Q: What does PET-OMat-S (machine-learned potential) give for Sc5HfAg4 [P4/mmm]?
A: The bulk modulus is 78 GPa.

Q: What does r2SCAN meta-GGA give for Ti2Al3Ir3 intermetallic [R-3m, no. 166]?
A: The bulk modulus is 191 GPa.

Q: What does MACE-MPA-0 (machine-learned potential) give for Cr5Fe3 intermetallic [Cmmm, no. 65]?
A: The bulk modulus is 173 GPa.

Q: What does GGA-PBEsol give for Lu3ZrAs4 (lutetium zirconium arsenide) [Cmmm, no. 65] (lattice fixed to that of Y3ZrAs4)?
A: The bulk modulus is 77 GPa.

Task: estimate the r2SCAN meta-GGA result for Ag2CdSiSe4 [I-42m, no. 121].
Answer: bulk modulus 55 GPa

Q: What does MACE-MPA-0 (machine-learned potential) give for KMgBiI6 (potassium magnesium bismuth iodide) [P312, no. 149]?
A: The bulk modulus is 9 GPa.

Q: What does GGA-PBEsol give for IrCoZnGa intermetallic [F-43m, no. 216]?
A: The bulk modulus is 219 GPa.

Task: estimate the MACE-MPA-0+D3(BJ) (machine-learned potential) result for TeAsI [C2, no. 5].
Answer: bulk modulus 26 GPa

Task: estimate the PET-OMat-S (machine-learned potential) result for Hf3NiCo2 [P-3m1].
Answer: bulk modulus 150 GPa

Q: What does GGA-PBEsol give for BaNiPb3 intermetallic [I4mm, no. 107]?
A: The bulk modulus is 54 GPa.

Q: What does SevenNet-0 (machine-learned potential) give for GdNdO2 [R-3m]?
A: The bulk modulus is 107 GPa.

Q: What does vdW-DF-cx give for KCl2 (potassium chloride) [C2/m, no. 12]?
A: The bulk modulus is 13 GPa.

Task: estimate the MEAM (force field) result for CoFe2Ni5 intermetallic [Cmmm, no. 65].
Answer: bulk modulus 193 GPa

Task: estimate the r2SCAN meta-GGA result for MoFeGa intermetallic [I4mm, no. 107] (remark: doubtful).
Answer: bulk modulus 224 GPa

Task: estimate the GGA-PBEsol result for Pb2Cd3SnSe6 (lead cadmium tin selenide) [P3m1, no. 156].
Answer: bulk modulus 62 GPa

Task: estimate the r2SCAN meta-GGA result for CsSrP (cesium strontium phosphide) [P4/nmm, no. 129].
Answer: bulk modulus 21 GPa